Calculated properties

| Formula | Space group | Case | Functional | Remark | Formation energy E$_f$ [eV] |
|---|---|---|---|---|---|
| TiSnS$_3$Se | P3m1, No. 156 | $\mathrm{Va_{Se}}^{×}$ center, 24-atom cell, chemical potentials of the pure elements | r²SCAN+D3(BJ) | - | 1.5 |
| BaSr$_2$P$_2$O$_8$ | R$\bar{3}$m, No. 166 | $\mathrm{Va_{Sr}}^{×}$ center, 26-atom cell, chemical potentials of the pure elements | LDA | doubtful: it includes the strain energy of another functional's geometry | 10.1 |
| zinc-blende GaN | - | $\mathrm{N_{i}}^{×}$ center, nitrogen-rich, 32 atoms/cell | SevenNet-0 (machine-learned potential) | - | 3.4 |
| AlIn$_2$GaAs$_2$Sb$_2$ | Pmm2, No. 25 | $\mathrm{Al_{In}}^{×}$ center, 32-atom cell, chemical potentials of the pure elements | PET-MAD-S 1.6 (machine-learned potential) | - | -0.2 |
| BaInBO3F2 | P-62c | neutral In vacancy, 48-atom cell, from the pure elements | MACE-MPA-0 (machine-learned potential) | - | 4.5 |
| HfGeZr$_2$S$_8$ | P$\bar{4}$2m, No. 111 | $\mathrm{Va_{S}}^{×}$ center (4-fold site), 24-atom cell, chemical potentials of the pure elements | revPBE | doubtful: it includes the strain energy of another functional's geometry | 0.8 |
| Hf$_5$CN$_4$ | R$\bar{3}$m, No. 166 | $\mathrm{N_{i}}^{×}$ center, 30-atom cell, chemical potentials of the pure elements | PET-OMat-S (machine-learned potential) | - | 2.5 |
| ordered Na$_{0.25}$Li$_{0.75}$H | Pm$\bar{3}$m, No. 221 | $\mathrm{Va_{Na}}^{×}$ center, 32-atom cell, chemical potentials of the pure elements | r²SCAN+D3(BJ) | - | 3.4 |
| anatase IrO$_2$ | - | $\mathrm{H_{i}}^{×}$ center, oxygen-rich, 30 atoms/cell | PBEsol | - | -0.2 |
| CaF$_2$ | Fm$\bar{3}$m, No. 225 | $\mathrm{F_{i}}^{×}$ center, calcium-rich, 24 atoms/cell | r²SCAN+D4 | doubtful: it includes the strain energy of another functional's geometry | 7.5 |
| In$_6$AlAs$_7$ | I$\bar{4}$m2, No. 119 | $\mathrm{As_{i}}^{×}$ center, 28-atom cell, chemical potentials of the pure elements | r2SCAN | doubtful: it includes the strain energy of another functional's geometry | 3.0 |
| ordered Ge$_{0.4}$Si$_{0.6}$C | R3m, No. 160 | $\mathrm{Va_{Si}}^{×}$ center (site 1 of 3), 40-atom cell, chemical potentials of the pure elements | PBE | doubtful: it includes the strain energy of another functional's geometry | 5.7 |
| ScZnGaO$_4$ | R3m, No. 160 | $\mathrm{Va_{O}}^{×}$ center (next to 3 Sc and 1 Zn), 28-atom cell, chemical potentials of the pure elements | LDA | - | 5.8 |
| WB | C2/c, No. 15 | $\mathrm{Va_{B}}^{×}$ center, boron-rich, 32 atoms/cell | LDA | - | 0.5 |
| 15R-SiC | R3m, No. 160 | $\mathrm{Si_{C}}^{×}$ center (site 3 of 5), silicon-rich, 40 atoms/cell | revPBE+D3(BJ) | doubtful: it includes the strain energy of another functional's geometry | 4.0 |
| ZrTiInC | P$\bar{6}$m2, No. 187 | $\mathrm{Va_{In}}^{×}$ center (next to 6 In and 6 Zr), 32-atom cell, chemical potentials of the pure elements | LAK | doubtful: it includes the strain energy of another functional's geometry | 2.3 |
| LiBSiO$_4$ | I$\bar{4}$, No. 82 | $\mathrm{B_{Si}}^{×}$ center, 35-atom cell, chemical potentials of the pure elements | PBEsol | - | 4.1 |
| Ge$_7$C | P$\bar{4}$3m, No. 215 | $\mathrm{Va_{C}}^{×}$ center, carbon-rich, 32 atoms/cell | PBE+D3(BJ) | doubtful: it includes the strain energy of another functional's geometry | -0.6 |
| CsK$_2$RbI$_2$Br$_2$ | I$\bar{4}$m2, No. 119 | $\mathrm{Va_{K}}^{×}$ center (next to 4 Br and 2 I), 32-atom cell, chemical potentials of the pure elements | PBE | - | 4.2 |
| SnSi$_2$ | P3m1, No. 156 | $\mathrm{Va_{Si}}^{×}$ center (next to 1 Si and 3 Sn), tin-rich, 24 atoms/cell | PBEsol | doubtful | 1.6 |
| TaMoCN | P$\bar{6}$m2, No. 187 | $\mathrm{Va_{C}}^{×}$ center, 32-atom cell, chemical potentials of the pure elements | r2SCAN | - | 1.4 |
| Sn$_2$CGe | R3m, No. 160 | $\mathrm{Va_{Ge}}^{×}$ center, 28-atom cell, chemical potentials of the pure elements | PBEsol | - | -0.6 |
| NbTe4W | P-6m2 | neutral vacant tungsten site, 24-atom cell, from the pure elements | MACE-MPA-0 (machine-learned potential) | doubtful: it includes the strain energy of another functional's geometry | 1.2 |
| CaCdZn4Ge2 | R-3m | neutral Zn-on-Ge antisite, 32-atom cell, from the pure elements | r²SCAN+SOC | doubtful: it includes the strain energy of another functional's geometry | 0.2 |
| WMo2VS8 | Cm | neutral Mo vacancy (site 1 of 2), 24-atom cell, from the pure elements | PBE+D3(BJ) | - | 5.7 |
| InAlAsSb | P3m1, No. 156 | $\mathrm{Sb_{As}}^{×}$ center (next to 4 In), 36-atom cell, chemical potentials of the pure elements | PBEsol | - | 0.4 |
| M'-type YTaO$_4$ | - | $\mathrm{Va_{O}}^{×}$ center (4-fold site), 24-atom cell, chemical potentials of the pure elements | MACE-MPA-0 (machine-learned potential) | - | 6.2 |
| WZr$_3$S$_2$Se$_6$ | P3m1, No. 156 | $\mathrm{Va_{Se}}^{×}$ center (site 6 of 6), 36-atom cell, chemical potentials of the pure elements | SevenNet-0 (machine-learned potential) | doubtful: it includes the strain energy of another functional's geometry | 2.4 |
| WMoS$_2$Te$_2$ | P3m1, No. 156 | $\mathrm{Mo_{Te}}^{×}$ center (next to 3 Mo), 24-atom cell, chemical potentials of the pure elements | PET-OMat-S (machine-learned potential) | doubtful: it includes the strain energy of another functional's geometry | 3.6 |
| CoSb3 | Im-3 | neutral Co vacancy, 32-atom cell, Sb-rich | r2SCAN | doubtful | 1.5 |
| HfTi2N3 | I4/mmm | neutral N vacancy (next to 4 Hf and 2 Ti), 30-atom cell, from the pure elements | PET-OMat-S (machine-learned potential) | - | 3.5 |
| ordered Zn$_{0.25}$Cd$_{0.75}$Se | P$\bar{4}$3m, No. 215 | $\mathrm{H_{i}}^{×}$ center, 32-atom cell, chemical potentials of the pure elements | r²SCAN+rVV10+SOC | doubtful: it includes the strain energy of another functional's geometry | 2.1 |